Simulation summary

| crystal | symmetry | case | method | remark | result |
|---|---|---|---|---|---|
| AgMgCa4 | P4/mmm | gold substitutional on silver, 1 out of 4 | r2SCAN meta-GGA | - | lattice constant a 3.774 Å; lattice constant c 13.79 Å; mean distance from the doped site to its 8 nearest neighbours 3.162 Å; change in volume per atom -0.726 % |
| SnMnNa2Se4 | P-4 | neutral missing sodium atom (site 1 of 2), pure-element reservoirs, 32-atom supercell | rMS-RPBEl | doubtful: it includes the strain energy of another functional's geometry | formation energy 2.29 eV |
| InAl3P4 | P-4m2 | neutral In-on-Al antisite (site 1 of 4), 32-atom cell | HSE06 hybrid DFT | - | computed widest gap near the Fermi level 2.034 eV; computed gap between filled and empty levels 2.034 eV |
| V6CuP | P3 | - | r2SCAN meta-GGA | - | density of states within about 0.4 eV of the Fermi level 1.055 states/eV per atom |